First-principles data

formula & space group & system & theory & result \\
\hline
orthorhombic In$_2$GaP$_2$As & Immm, no. 71 & at p = 5 GPa & r2SCAN meta-GGA & reflectance (589 nm) 46.57 %; refractive index at a wavelength of 589 nm 4.700; refractive index at a wavelength of 193 nm 1.032; Im(ñ) at 193 nm 1.967 \\
orthorhombic Hf$_4$Ge$_3$Sn & Cmm2, no. 35 & - & LAK & reflectance (589 nm) 47.55 %; refractive index at a wavelength of 589 nm 3.330; Im(ñ) at 589 nm 2.578; refractive index at a wavelength of 193 nm 1.740; Im(ñ) at 193 nm 2.582 \\
Ga4NP3 & P3m1 & - & LAK & reflectance (589 nm) 25.23 %; refractive index at a wavelength of 589 nm 3.011; Im(ñ) at 589 nm 0.141; refractive index at a wavelength of 193 nm 2.146; Im(ñ) at 193 nm 2.765 \\
tetragonal Sr$_2$TcO$_4$ & I4/mmm, no. 139 & - & OFR2 & reflectance (589 nm) 2.450 %; refractive index at a wavelength of 589 nm 1.361; Im(ñ) at 589 nm 0.079; refractive index at a wavelength of 193 nm 2.469; Im(ñ) at 193 nm 0.940 \\
TaRhAu & I4mm & - & DFT-LDA & reflectance (589 nm) 51.09 %; refractive index at a wavelength of 589 nm 5.279; Im(ñ) at 589 nm 1.935; refractive index at a wavelength of 193 nm 1.617; Im(ñ) at 193 nm 2.402 \\
rhombohedral BaCuZn$_2$ & R$\bar{3}$m, no. 166 & - & DFT-LDA & reflectance (589 nm) 70.21 %; refractive index at a wavelength of 589 nm 1.065; Im(ñ) at 589 nm 3.168; refractive index at a wavelength of 193 nm 0.737; Im(ñ) at 193 nm 1.329 \\
hexagonal NiRu$_7$ & P$\bar{6}$m2, no. 187 & ε$_{biax}$ = -0.5% in the (10$\bar{1}$0) plane & r2SCAN meta-GGA & reflectance (589 nm) 70.15 %; refractive index at a wavelength of 589 nm 4.875; Im(ñ) at 589 nm 5.550; refractive index at a wavelength of 193 nm 0.778; Im(ñ) at 193 nm 2.679 \\
NiAs-type ScTe & P63/mmc & -0.5% biaxial strain in the (10-10) plane & DFT (PBEsol) & reflectance (589 nm) 29.02 %; refractive index at a wavelength of 589 nm 2.238; Im(ñ) at 589 nm 1.458; refractive index at a wavelength of 193 nm 1.746; Im(ñ) at 193 nm 2.273 \\